r2SCAN+rVV10 with independent particles and HSE06's gap, at 589 nm run on Mg2TeSe (P3m1) finished: birefringence at 589 nm, if that lies below the direct gap = 0.039, refractive index at 589 nm, if that lies below the direct gap = 2.31
r2SCAN+rVV10 with independent particles and HSE06's gap, at 589 nm run on Mg2Zn5Al2O14H14Br4Cl2F4 (P1) finished: birefringence at 589 nm, if that lies below the direct gap = 0.589
r2SCAN with independent particles and HSE06's gap, at 589 nm run on Tl₄MgNb₂O₈ (P3̄1m, No. 162) finished: birefringence at 589 nm, if that lies below the direct gap = 0.012, refractive index at 589 nm, if that lies below the direct gap = 2.18